Relaxed structures from a DFT study of an adlayer of Cp on Si/Ti-terminated C54-TiSi2(131) (axes a < b < c)

They can include metastable forms and reference structures, such as a clean host or a free molecule. Learned potentials proposed many of the starting structures, and made any amorphous part.

A slab (C50H50Si80Ti40), relaxed in rev-vdW-DF2 with the first 60 atoms held:
220
Lattice="15.1954 0 0 -5.8496 12.1247 0 0 0 27.5" pbc="T T F"
Si 11.738 0.119 6.04
Si 14.413 0.924 6
Ti 1.853 1.734 6.02
Si 4.489 2.544 6.04
Si 7.165 3.349 6
Ti 9.801 4.159 6.02
Si 12.437 4.969 6.04
Si -0.084 5.774 6
Ti 2.553 6.584 6.02
Si 5.189 7.394 6.04
Si 7.864 8.199 6
Ti 10.5 9.009 6.02
Si -2.059 9.819 6.04
Si 0.616 10.623 6
Ti 3.252 11.434 6.02
Si 3.791 0.17 6.575
Ti 6.427 0.98 6.595
Si 9.063 1.79 6.615
Si 11.738 2.595 6.575
Ti -0.821 3.405 6.595
Si 1.815 4.215 6.615
Si 4.49 5.019 6.575
Ti 7.126 5.83 6.595
Si 9.763 6.64 6.615
Si -2.758 7.444 6.575
Ti -0.122 8.255 6.595
Si 2.514 9.065 6.615
Si 5.189 9.869 6.575
Ti 7.826 10.679 6.595
Si -4.734 11.49 6.615
Si 10.264 0.332 8.302
Ti 12.9 1.142 8.322
Si 0.341 1.952 8.342
Si 3.016 2.757 8.302
Ti 5.652 3.567 8.322
Si 8.288 4.377 8.342
Si 10.963 5.181 8.302
Ti -1.596 5.992 8.322
Si 1.04 6.802 8.342
Si 3.715 7.606 8.302
Ti 6.351 8.417 8.322
Si 8.988 9.227 8.342
Si -3.533 10.031 8.302
Ti -0.897 10.842 8.322
Si 1.74 11.652 8.342
Ti 2.279 0.388 8.898
Si 4.915 1.198 8.918
Si 7.59 2.002 8.878
Ti 10.226 2.812 8.898
Si 12.862 3.623 8.918
Si 0.342 4.427 8.878
Ti 2.978 5.237 8.898
Si 5.614 6.048 8.918
Si 8.289 6.852 8.878
Ti 10.925 7.662 8.898
Si -1.634 8.473 8.918
Si 1.041 9.277 8.878
Ti 3.677 10.087 8.898
Si 6.313 10.898 8.918
Si 8.988 11.702 8.878
Ti 8.723 0.556 10.648
Si 14.05 2.167 10.627
Si 6.822 4.571 10.637
Si 12.088 6.209 10.643
Si -0.447 7.027 10.608
Ti 2.222 7.844 10.619
Si 7.478 9.434 10.615
Si 0.245 11.838 10.612
Si 11.364 1.334 10.671
Ti 1.479 3.007 10.66
Si 4.129 3.8 10.652
Ti 9.439 5.401 10.662
Si 4.845 8.624 10.676
Ti 10.12 10.276 10.692
Si -2.448 11.038 10.694
Si 3.374 1.355 11.064
Si 11.339 3.776 11.091
Ti 6.1 2.191 11.239
Si 8.715 3.026 11.235
Ti -1.119 4.633 11.249
Si 1.468 5.499 11.173
Si 4.129 6.284 11.179
Si 9.387 7.872 11.217
Si -3.157 8.674 11.16
Si 4.794 11.127 11.182
Si 0.719 0.634 11.279
Ti 6.816 7.004 11.314
Ti -0.494 9.478 11.312
Si 2.121 10.309 11.258
Ti 7.483 11.914 11.29
Ti 4.554 0.071 12.848
Ti 5.299 4.91 12.843
Si 0.731 7.896 12.823
Si 3.393 8.876 12.814
Ti 5.965 9.72 12.843
Si 7.254 0.725 12.908
Si 9.865 1.58 12.912
Ti 12.513 2.478 12.853
Si 2.489 4.154 12.932
Si 10.43 6.495 12.917
Ti -1.914 7.379 12.855
Si -3.896 11.322 12.883
Si 4.326 2.655 12.95
Si 0.026 3.178 12.981
Si 12.351 5.086 12.998
Si 8.528 10.403 13.084
Si 7.924 5.402 13.235
Si 11.744 0.06 13.36
Si 5.307 7.324 13.435
Si 7.929 8.158 13.457
Si -2.002 9.848 13.494
Si 0.64 10.511 13.517
Si 14.491 0.982 13.611
Ti 10.649 8.899 13.626
Ti 2.08 1.661 13.686
Si 6.992 3.108 13.729
Ti 10.145 4 13.693
Si -0.109 5.608 13.734
Ti 2.667 6.573 13.676
Ti 3.291 11.337 13.658
C 7.932 10.883 14.872
H 4.492 0.172 15.032
H 12.601 2.519 15.014
C 7.455 6.112 14.974
C 5.936 6.258 15.041
H -3.601 7.665 14.954
H 3.675 9.834 15.007
H 10.252 10.208 15.018
C 6.432 11.092 14.953
H 8.419 0.367 15.099
H 3.447 5.228 15.058
H 2.789 7.994 15.088
H 5.873 10.132 15.081
C 3.621 0.84 15.188
C 11.708 3.165 15.171
H 5.416 5.29 15.204
H -1.358 8.074 15.218
H 0.975 8.742 15.242
H 4.515 2.913 15.303
C 7.921 7.518 15.329
C -1.192 9.173 15.285
C 0.266 9.572 15.338
C 14.345 0.072 15.367
C 3.646 2.26 15.362
C 11.726 4.585 15.372
H 12.602 5.234 15.352
C 10.456 2.686 15.648
H 8.197 10.07 15.565
C 2.367 0.38 15.67
H 6.416 0.416 15.701
H 10.182 1.643 15.741
C 6.844 2.647 15.705
H -0.418 3.006 15.688
C -0.15 5.263 15.709
H 7.809 5.418 15.748
H 8.936 7.569 15.719
H 7.933 2.486 15.762
C 2.386 2.665 15.846
H 0.959 5.307 15.816
C 2.552 7.203 15.84
C 11.08 8.19 15.793
C 10.413 9.453 15.82
H -3.746 11.465 15.807
H -5.703 12.051 15.763
C 10.46 4.973 15.864
C 3.039 5.847 15.881
C 3.567 10.54 15.857
C 3.101 11.895 15.876
C 1.621 1.51 16.075
H 2.071 3.67 16.081
C 9.707 3.804 16.079
H 10.148 5.975 16.123
C 6.304 12.011 16.138
C 6.282 1.365 16.208
C -0.595 3.938 16.216
C 5.75 7.248 16.161
C 6.876 7.981 16.289
C 13.325 0.518 16.354
C -1.777 9.771 16.474
H 0.656 1.522 16.563
H 8.761 3.797 16.604
C 0.422 10.333 16.556
H 11.239 0.036 16.701
C -0.673 6.213 16.735
H 4.832 7.353 16.733
C 6.424 3.621 16.769
H 6.651 4.679 16.815
H -0.446 7.272 16.766
H -2.811 9.719 16.781
H 1.363 10.736 16.923
H 7.024 8.798 16.997
H 13.488 1.274 17.123
C 11.146 7.722 17.123
C 8.969 0.21 17.222
C 3.005 5.417 17.215
C 2.217 7.562 17.169
C 10.043 9.728 17.152
C 3.908 10.185 17.17
C -0.804 10.447 17.2
C 5.694 1.555 17.419
C -1.22 4.096 17.416
H 11.64 6.812 17.445
H 1.843 8.528 17.487
H 4.328 9.236 17.483
H 9.491 10.602 17.494
H 8.632 1.178 17.582
H 3.306 4.439 17.578
C -1.265 5.504 17.738
C 5.774 2.951 17.76
C 10.498 8.66 17.948
H 5.23 0.794 18.039
H 13.557 3.304 18.037
C 2.494 6.475 18
C 3.617 11.283 18.008
H -0.989 10.952 18.146
H 5.391 3.402 18.675
H -1.662 5.924 18.662
H 10.357 8.566 19.023
H 2.302 6.43 19.071
H 3.784 11.32 19.084

A slab (C50H50Si80Ti40), relaxed in rev-vdW-DF2 with the first 60 atoms held:
220
Lattice="15.1954 0 0 -5.8496 12.1247 0 0 0 27.5" pbc="T T F"
Si 11.738 0.119 6.04
Si 14.413 0.924 6
Ti 1.853 1.734 6.02
Si 4.489 2.544 6.04
Si 7.165 3.349 6
Ti 9.801 4.159 6.02
Si 12.437 4.969 6.04
Si -0.084 5.774 6
Ti 2.553 6.584 6.02
Si 5.189 7.394 6.04
Si 7.864 8.199 6
Ti 10.5 9.009 6.02
Si -2.059 9.819 6.04
Si 0.616 10.623 6
Ti 3.252 11.434 6.02
Si 3.791 0.17 6.575
Ti 6.427 0.98 6.595
Si 9.063 1.79 6.615
Si 11.738 2.595 6.575
Ti -0.821 3.405 6.595
Si 1.815 4.215 6.615
Si 4.49 5.019 6.575
Ti 7.126 5.83 6.595
Si 9.763 6.64 6.615
Si -2.758 7.444 6.575
Ti -0.122 8.255 6.595
Si 2.514 9.065 6.615
Si 5.189 9.869 6.575
Ti 7.826 10.679 6.595
Si -4.734 11.49 6.615
Si 10.264 0.332 8.302
Ti 12.9 1.142 8.322
Si 0.341 1.952 8.342
Si 3.016 2.757 8.302
Ti 5.652 3.567 8.322
Si 8.288 4.377 8.342
Si 10.963 5.181 8.302
Ti -1.596 5.992 8.322
Si 1.04 6.802 8.342
Si 3.715 7.606 8.302
Ti 6.351 8.417 8.322
Si 8.988 9.227 8.342
Si -3.533 10.031 8.302
Ti -0.897 10.842 8.322
Si 1.74 11.652 8.342
Ti 2.279 0.388 8.898
Si 4.915 1.198 8.918
Si 7.59 2.002 8.878
Ti 10.226 2.812 8.898
Si 12.862 3.623 8.918
Si 0.342 4.427 8.878
Ti 2.978 5.237 8.898
Si 5.614 6.048 8.918
Si 8.289 6.852 8.878
Ti 10.925 7.662 8.898
Si -1.634 8.473 8.918
Si 1.041 9.277 8.878
Ti 3.677 10.087 8.898
Si 6.313 10.898 8.918
Si 8.988 11.702 8.878
Ti 8.724 0.559 10.649
Si 14.051 2.169 10.627
Si 6.824 4.573 10.636
Si 12.089 6.21 10.643
Si -0.446 7.03 10.608
Ti 2.223 7.846 10.62
Si 7.478 9.437 10.615
Si 0.246 11.84 10.613
Si 11.366 1.336 10.671
Ti 1.481 3.009 10.66
Si 4.132 3.803 10.65
Ti 9.44 5.403 10.663
Si 4.845 8.626 10.676
Ti 10.121 10.279 10.693
Si -2.447 11.039 10.694
Si 3.374 1.357 11.064
Si 11.34 3.779 11.091
Ti 6.103 2.193 11.241
Si 8.717 3.028 11.236
Ti -1.117 4.636 11.249
Si 1.47 5.501 11.172
Si 4.129 6.286 11.179
Si 9.389 7.874 11.217
Si -3.158 8.677 11.16
Si 4.795 11.129 11.183
Si 0.72 0.637 11.281
Ti 6.818 7.007 11.314
Ti -0.493 9.48 11.315
Si 2.122 10.311 11.258
Ti 7.485 11.916 11.289
Ti 4.556 0.074 12.847
Ti 5.302 4.913 12.842
Si 0.733 7.901 12.828
Si 3.397 8.88 12.815
Ti 5.968 9.724 12.842
Si 7.256 0.73 12.911
Si 9.868 1.584 12.914
Ti 12.516 2.48 12.852
Si 4.325 2.658 12.944
Si 2.49 4.159 12.932
Si 10.434 6.5 12.917
Ti -1.912 7.381 12.852
Si -3.892 11.325 12.883
Si 0.029 3.182 12.981
Si 12.353 5.088 12.999
Si 8.531 10.409 13.084
Si 7.927 5.411 13.233
Si 11.748 0.063 13.362
Si 5.311 7.328 13.437
Si 7.933 8.165 13.457
Si -1.998 9.851 13.5
Si 0.644 10.517 13.519
Si 14.496 0.988 13.612
Ti 10.653 8.903 13.628
Ti 2.084 1.666 13.686
Si 7.005 3.116 13.73
Ti 10.148 4.005 13.694
Si -0.102 5.614 13.73
Ti 2.671 6.578 13.675
Ti 3.294 11.342 13.659
C 7.941 10.892 14.873
H 4.504 0.184 15.028
H 12.602 2.515 15.012
C 7.463 6.12 14.974
C 5.944 6.268 15.044
H -3.59 7.675 14.96
H 3.684 9.842 15.012
H -4.929 10.218 15.019
C 6.441 11.101 14.956
H 8.424 0.375 15.099
H 3.453 5.239 15.054
H 2.788 8.005 15.08
H 5.884 10.139 15.085
C 3.631 0.85 15.184
C 11.713 3.166 15.169
H 5.424 5.3 15.209
H -1.358 8.093 15.234
H 0.977 8.755 15.248
H 4.523 2.924 15.295
H 12.619 5.231 15.344
C 7.93 7.526 15.328
C -1.19 9.191 15.296
C 0.27 9.586 15.345
C 14.355 0.08 15.368
C 3.655 2.27 15.358
C 11.74 4.587 15.364
H 8.207 10.079 15.566
C 2.379 0.389 15.671
H 6.423 0.432 15.707
H 10.181 1.655 15.748
C 6.855 2.661 15.709
C 10.46 2.696 15.652
H -0.413 3.013 15.69
C -0.14 5.269 15.704
H 7.819 5.425 15.746
H 8.946 7.576 15.717
H 7.944 2.501 15.765
C 2.397 2.675 15.846
H 0.97 5.31 15.807
C 2.56 7.215 15.837
C 11.091 8.201 15.798
C 10.422 9.463 15.821
H -3.732 11.474 15.809
H -5.692 12.061 15.763
C 10.476 4.984 15.859
C 3.045 5.859 15.877
C 3.575 10.55 15.861
C 3.107 11.905 15.877
C 1.633 1.518 16.078
H 2.081 3.679 16.081
C 9.718 3.82 16.082
H 10.171 5.989 16.115
C 6.314 12.02 16.14
C 6.289 1.381 16.212
C -0.587 3.947 16.215
C 5.76 7.259 16.163
C 6.887 7.99 16.29
C 13.335 0.527 16.355
C -1.77 9.791 16.486
H 0.67 1.529 16.57
H 8.774 3.819 16.609
C 0.431 10.348 16.562
H 11.249 0.047 16.703
C -0.656 6.224 16.728
H 4.842 7.366 16.735
C 6.434 3.638 16.771
H 6.665 4.695 16.817
H -0.423 7.282 16.757
H -2.804 9.74 16.796
H 1.373 10.749 16.926
H 7.037 8.808 16.997
H 13.498 1.285 17.123
C 11.155 7.735 17.129
C 8.976 0.223 17.222
C 3.015 5.43 17.212
C 2.23 7.576 17.166
C 10.051 9.74 17.153
C 3.917 10.199 17.175
C -0.794 10.466 17.208
C 5.695 1.575 17.42
C -1.209 4.111 17.417
H 11.648 6.824 17.453
H 1.856 8.542 17.484
H 4.339 9.251 17.489
H 9.499 10.614 17.493
H 8.637 1.191 17.58
H 3.318 4.452 17.575
C -1.249 5.52 17.735
C 5.778 2.972 17.759
H 5.225 0.817 18.038
H 13.567 3.322 18.041
C 2.509 6.489 17.997
C 10.505 8.674 17.951
C 3.625 11.298 18.01
H -0.974 10.972 18.155
H 5.392 3.424 18.673
H -1.642 5.943 18.659
H 10.363 8.581 19.026
H 2.321 6.447 19.069
H 3.794 11.338 19.085
